Simulation summary

According to LDA, HgMg3Te3Se in Pm has a polycrystalline longitudinal sound velocity of 3.469 km/s, a vt (polycrystal) of 1.636 km/s and a θD^el of 175.0 K.
At the MACE-MPA-0 (machine-learned potential) level, ordered WGe0.5Si0.5 in Fm-3m shows a polycrystalline longitudinal sound velocity of 4.840 km/s, a vt (polycrystal) of 1.864 km/s and a θD^el of 255.4 K.
According to PET-OMat-S (machine-learned potential), Nb7Ge in Pm-3 has a polycrystalline longitudinal sound velocity of 5.351 km/s, a vt (polycrystal) of 2.595 km/s and a θD^el of 330.6 K.
According to PET-OMat-S (machine-learned potential), CaMgLaGa in F-43m has a polycrystalline longitudinal sound velocity of 3.941 km/s, a vt (polycrystal) of 2.249 km/s and a θD^el of 245.2 K.
At the vdW-DF level, Ca3CdO4 in Pm-3m shows a polycrystalline longitudinal sound velocity of 6.837 km/s, a vt (polycrystal) of 4.036 km/s and a θD^el of 546.0 K.
At the PBEsol level, Cd2ScIn3O8 in R-3m shows a polycrystalline longitudinal sound velocity of 5.626 km/s, a vt (polycrystal) of 2.671 km/s and a θD^el of 374.5 K.
At the MACE-MPA-0 (machine-learned potential) level, ZrFe2Ga in Fm-3m shows a polycrystalline longitudinal sound velocity of 5.328 km/s, a vt (polycrystal) of 2.917 km/s and a θD^el of 399.0 K.
According to PBEsol, BaAg2VS4 in I222 has a polycrystalline longitudinal sound velocity of 3.584 km/s, a vt (polycrystal) of 1.607 km/s and a θD^el of 191.5 K.
According to rigid-ion Morse (force field), TiSiO4 in F-43m has a polycrystalline longitudinal sound velocity of 8.934 km/s, a vt (polycrystal) of 4.216 km/s and a θD^el of 520.2 K.
According to PET-OMat-S+D3(BJ) (machine-learned potential), Ga4AlAs4N in P1 has a polycrystalline longitudinal sound velocity of 5.286 km/s, a vt (polycrystal) of 3.048 km/s and a θD^el of 372.2 K.
At the PBEsol level, Y4Co4Si3Ge in I4mm shows a polycrystalline longitudinal sound velocity of 5.458 km/s, a vt (polycrystal) of 3.100 km/s and a θD^el of 399.1 K.
At the LDA level, MgGePN in I212121 shows a polycrystalline longitudinal sound velocity of 6.437 km/s, a vt (polycrystal) of 3.481 km/s and a θD^el of 462.1 K.